Simulation summary

formula; symmetry; system; functional; result
Li2PtO3; C2/m; +1.5% uniaxial strain along [100]; PET-OMAD-S (machine-learned potential); "energy relative to the unstrained cell 0.895 meV/atom; uniaxial stress, positive in tension 2.119 GPa"
Cu2GeS2Se; Imm2; +1% biaxial strain in the (001) plane, other dimensions held; HSE06 hybrid DFT; "energy relative to the unstrained cell 1.850 meV/atom; mean in-plane stress, positive in tension 1.477 GPa"